SnPt<sub>2</sub>TiCa in I-4m2 | DFT-LDA | electronic DOS in a window of about ±0.2 eV centered on the Fermi energy 0.722 states/eV per atom